Simulation summary

Compound; Space group; Theory; Result
ScGe2TaO6; P4/mmm, #123; DFT (PBEsol); average electron effective mass 0.25 m_0
WMoSe2Te2; P-6m2; MACE-MPA-0+D3(BJ) (machine-learned potential); lowest optical phonon frequency at Γ (imaginary shown as negative) 24.71 cm-1